| crystal | symmetry | case | functional | remark | result |
|---|---|---|---|---|---|
| MoC | P-6m2 | Rh migration by the vacancy mechanism, on Mo's site, paired with a vacancy of Mo, rich limits set by the pure elements or spontaneous vacancies, ignoring other compounds | r2SCAN meta-GGA | this method missed its lab check; diffusion in real samples may be far faster | activation energy for diffusion including vacancy formation in the molybdenum-rich limit 8.79 eV; activation energy for diffusion including vacancy formation in the carbon-rich limit 8.36 eV |
| SiH4(ads) → SiH3(ads) + H(ads) on Ru(0001) at a F precoverage of 11.8 nm⁻² | - | surface cell area 1.02 nm² | harmonic transition-state theory on rev-vdW-DF2 | this method missed its lab check on clean surfaces' barriers; the barrier may be too high, as the path starts above the reactants' lowest state; the layer rearranges into a higher form than its reference, and a lower one may exist; a lower path, on which other bonds change too, may exist; the barrier may be too low, as DFT didn't follow the whole path; any barrier to entering the layer is left out | log₁₀ of the reaction probability per gas-surface collision at 300 °C, without blocking by the layer -2.4 |
| GaAlSb2 | P-4m2 | Li on Al's site, an ordered alloy, with the pure elements as reservoirs | r2SCAN+rVV10 with HSE06 band edges | not checked against measurements | E_form (E_F at midgap) 0.70 eV; stable charge state q at midgap E_F -2 e |
| amorphous HfO2 sandwiched between TiN(001) electrodes | - | Hf atom (bonded to 5 O at 2.02 to 2.21 Å, 1 H at 2.14 Å and 1 N at 2.42 Å; bonded to the added H; 2.5 Å into the amorphous HfO2 from the electrode's outer plane) at interstitial H (1.6 Å into the amorphous HfO2 from the electrode's outer plane) in a stack | r2SCAN meta-GGA | one small model of the interface; the stack has a lower, rebuilt form; includes a wider rearrangement of the stack; atoms move off their sites | Bader charge on Hf in the ground state 2.67 e; on-site electron population difference, core-hole state minus ground state, in bands within ~1 eV of E_F 0.48 |